Computed values

With MACE-MPA-0 (machine-learned potential), we obtain for UZr2O6 (space group C2/m) a lowest optical phonon frequency at Γ (imaginary shown as negative) of 76.83 cm-1.
Calculations on tetragonal SrPbMo2O8 (space group I-4) with MACE-MPA-0 (machine-learned potential) yield a lowest optical phonon frequency at Γ (imaginary shown as negative) of 46.37 cm-1.
Calculations on rhombohedral WMoSi3C5 (space group R3m) with MACE-MPA-0 (machine-learned potential) yield a lowest optical phonon frequency at Γ (imaginary shown as negative) of 64.04 cm-1.
Calculations on monoclinic Nb3PtO8 (space group Cm) with DFT-PBEsol yield a lowest optical phonon frequency at Γ (imaginary shown as negative) of 10.89 cm-1.
With DFT (LDA), we obtain for tetragonal In2SnF4 (space group I4/mmm) a lowest optical phonon frequency at Γ (imaginary shown as negative) of 59.71 cm-1.
Calculations on Ti5WCu4 (space group P4/mmm) with MACE-MPA-0 (machine-learned potential) yield a lowest optical phonon frequency at Γ (imaginary shown as negative) of 60.97 cm-1.
Calculations on trigonal Ir2Rh3Ag (space group P3m1) with PET-OMat-S (machine-learned potential) yield a lowest optical phonon frequency at Γ (imaginary shown as negative) of 40.01 cm-1.
With DFT-PBEsol, we obtain for orthorhombic Ag2Se3 (space group Fdd2) a lowest optical phonon frequency at Γ (imaginary shown as negative) of 16.25 cm-1.
With PET-MAD-S 1.6 (machine-learned potential), we obtain for rhombohedral TiZr2Rh4Zn (space group R-3m) a lowest optical phonon frequency at Γ (imaginary shown as negative) of 41.36 cm-1.
Calculations on trigonal Co8NiPt (space group P3m1) with PET-OMat-S (machine-learned potential) yield a lowest optical phonon frequency at Γ (imaginary shown as negative) of 41.38 cm-1.
With GFN1-xTB (tight binding), we obtain for a two-dimensional structure of WMoS3Se a lowest optical phonon frequency at Γ (imaginary shown as negative) of 104.4 cm-1.
Calculations on orthorhombic IrBiTe (space group Pmn21) with MACE-MPA-0 (machine-learned potential) yield a lowest optical phonon frequency at Γ (imaginary shown as negative) of 63.01 cm-1.
With PET-OMat-S (machine-learned potential), we obtain for orthorhombic MoFe2Ge (space group Ama2) a lowest optical phonon frequency at Γ (imaginary shown as negative) of 106.2 cm-1.
With EAM (force field), we obtain for rhombohedral CoAgCu3 (space group R3m) a lowest optical phonon frequency at Γ (imaginary shown as negative) of 42.90 cm-1.
Calculations on trigonal HfCr3Al2C2 (space group P3m1) with hybrid DFT (HSE06) yield a lowest optical phonon frequency at Γ (imaginary shown as negative) of 91.74 cm-1.
Calculations on C3GeSi10 (space group R3m) with SevenNet-l3i5 (machine-learned potential) yield a lowest optical phonon frequency at Γ (imaginary shown as negative) of 56.58 cm-1.
Calculations on cubic TiBiO3 (space group Pm-3m) with PET-OMat-S (machine-learned potential) yield a lowest optical phonon frequency at Γ (imaginary shown as negative) of -86.05 cm-1.
Calculations on tetragonal Zr2HgSn (space group P4/mmm) with PET-OMat-S (machine-learned potential) yield a lowest optical phonon frequency at Γ (imaginary shown as negative) of 71.90 cm-1.
Calculations on tetragonal Sc6Cu2ZnAg3 (space group I4mm) with SevenNet-l3i5 (machine-learned potential) yield a lowest optical phonon frequency at Γ (imaginary shown as negative) of 21.47 cm-1.
Calculations on monoclinic Hf2TiIrO8 (space group C2/m) with MACE-MPA-0 (machine-learned potential) yield a lowest optical phonon frequency at Γ (imaginary shown as negative) of -53.00 cm-1.
Calculations on Ba4Zn6AlTlSn8 (space group I-42m) with PET-OMat-S (machine-learned potential) yield a lowest optical phonon frequency at Γ (imaginary shown as negative) of 44.19 cm-1.
Calculations on rhombohedral YNiAl4Si2 (space group R-3m) with DFT-PBEsol yield a lowest optical phonon frequency at Γ (imaginary shown as negative) of 98.93 cm-1.
Calculations on rhombohedral W4V3 (space group R-3m) with DFT-PBEsol yield a lowest optical phonon frequency at Γ (imaginary shown as negative) of 128.1 cm-1.
Calculations on VCrPt6 (space group P-6m2) with MACE-MPA-0 (machine-learned potential) yield a lowest optical phonon frequency at Γ (imaginary shown as negative) of 48.76 cm-1.